DFT results

SiTe2 [P21/c], sheet, 2 layers by DFT-PBEsol → VBM depth below vacuum 5.16 eV
(10-10) hexagonal IrLa3Pd2Sn3 surface [No. 189], 13.1 Å film by DFT-HSE06 (remark: doubtful: it includes the strain energy of another functional's geometry) → surface energy γ 1.07 J/m2
Cd3Hg2Se2Te3 [Cm], Sb substituting for Te (next to 4 Cd), 1 in 9 by DFT-r2SCAN → calculated HOMO-LUMO energy gap ΔEHL 0.000 eV
tetragonal Al3Fe [No. 136] by MS2 (remark: doubtful: it includes the strain energy of another functional's geometry) → formation energy from the elements -0.27 eV atom⁻¹ [measured: Al3Fe (C2/m): formation enthalpy -25 kcal/mol, or -0.271 eV/atom (298 K)]
tetragonal LaVO4 [I41/amd], Ca substituting for La, 1 in 6 by DFT-HSE06 (remark: doubtful: the cells may be in different spin or electronic states, so their differences needn't come from the stated change) → largest local magnetic moment (spin contribution) 0.126 Bohr magnetons
(010) monoclinic Ge4Ti3Zr2 surface [No. 14], 10.3 Å film by HSEsol (remark: doubtful: it includes the strain energy of another functional's geometry) → surface energy γ 2.40 J/m2
orthorhombic IrMo2Rh5 [No. 38], neutral Mo-on-Rh antisite defect (site 2 of 3), 32-atom cell by DFT-HSE06 → electronic DOS in a window of about ±0.4 eV centered on the Fermi energy 0.542 states/eV per atom
(010) orthorhombic C3NbSi2 surface [No. 44], 9.7 Å film by v2-sregTM → WF 5.45 eV